Formula & Space group & Case & Theory & Remark & Substitution energy [eV] \\
\hline
TiNb2Mo3 & P4/mmm & Ta substituting for Nb, 1 in 8 & r2SCAN & - & -0.1 \\
AlHfInTi & P4mm, tetragonal & niobium incorporated on the hafnium sublattice, 1 in 8 & r2SCAN & - & 0.1 \\
Sr5Se4Te & I4/m & S substituting for Se, 1 in 16 & HSE06 & - & 0.0 \\
Zn3Ga2Se6 & R3 & Li substituting for Zn, 1 in 9 & r2SCAN+D3(BJ)-ATM & - & 0.2 \\
Ag2GeSbS4 & Pmn21 & Se substituting for S (site 2 of 3), 1 in 16 & PBEsol & doubtful: it relaxed to a cell whose proportions differ from the given one's by over 8% & 0.1 \\
Ge$_{9}$Pd$_{25}$ & P-3, trigonal & silicon incorporated on the germanium sublattice (8-fold site), 1 in 9 & PBEsol & - & -0.7 \\
La$_{2}$MgMnO$_{6}$ & R-3, rhombohedral & copper incorporated on the magnesium sublattice, 1 in 4 & r2SCAN & - & 5.0 \\
ZrNi3Ge2 & P63/mmc & Hf substituting for Zr, 1 in 6 & MACE-MPA-0 (machine-learned potential) & - & 0.1 \\
ordered In$_{0.5}$Al$_{0.5}$P & I-42d, tetragonal & germanium incorporated on the indium sublattice, 1 in 8 & HSE06 & doubtful: it includes the strain energy of another functional's geometry & 1.6 \\
AgAuIn$_{4}$ & P4/mmm, tetragonal & platinum incorporated on the silver sublattice, 1 in 4 & PBEsol & - & -1.3 \\
InGa3TeSe3 & P3m1 & Cl substituting for Se (site 2 of 3), 1 in 12 & r2SCAN+rVV10 & doubtful: it includes the strain energy of another functional's geometry & 0.7 \\
Sn2S3Se & P3m1 & Cl substituting for S (site 4 of 6), 1 in 18 & MACE-MPA-0+D3(BJ) (machine-learned potential) & - & -0.4 \\
AuC$_{2}$CuV$_{4}$ & P-6m2, hexagonal & zinc incorporated on the copper sublattice, 1 in 4 & PET-OMat-S (machine-learned potential) & - & -0.5 \\
Co$_{7}$Ir & Fm-3m, cubic & nickel incorporated on the cobalt sublattice (next to 12 Co), 1 in 28 & HSE06 & doubtful: it includes the strain energy of another functional's geometry & 0.2 \\
alpha-gallium oxide & R-3c, rhombohedral & bismuth incorporated on the gallium sublattice, 1 in 16 & MACE-MPA-0+D3(BJ) (machine-learned potential) & - & 3.2 \\
CV$_{3}$Zr$_{3}$ & Fd-3m, cubic & silicon incorporated on the carbon sublattice, 1 in 4 & PET-MAD-S 1.6 (machine-learned potential) & - & 1.9 \\